Calculated properties

At the r2SCAN meta-GGA level, a (111) slab of MnSb₃ in Im-3, no. 204 shows a surface energy of 0.58 J m-2.

According to r2SCAN meta-GGA, MnMo₂S₄ in C2/m, no. 12 has an inverse absorption coefficient α⁻¹ at 30.4 nm from time-dependent density functional theory of 24.4 nm, an inverse absorption coefficient α⁻¹ at 58.4 nm from time-dependent density functional theory of 8.7 nm, a TD-DFT reflectivity R at λ = 30.4 nm of 0.26 % and a TD-DFT reflectivity R at λ = 58.4 nm of 28.0 %.

According to strained cells' levels (r2SCAN, without spin-orbit coupling), CaIn₂P₂ in P6₃/mmc, no. 194 has a deformation potential Ξ of the conduction band of 2.9 eV.

At the r2SCAN+rVV10 level, the (100) surface of SmIrSb in Pnma shows a surface energy of 1.42 J m-2.